We ran HSE on a substitutional tungsten dopant in diamond cubic Si (ground-state structure at each charge state q) (remark: a charge isn't stable at this strain) and found that its ΔE_f at -2% biaxial strain in the (001) plane, lowest-energy defect orientation, q = -1, E_F = E_VBM is -101 meV and its ΔE_f at +2% biaxial strain in the (001) plane, lowest-energy defect orientation, q = -1, E_F = E_VBM is -311 meV.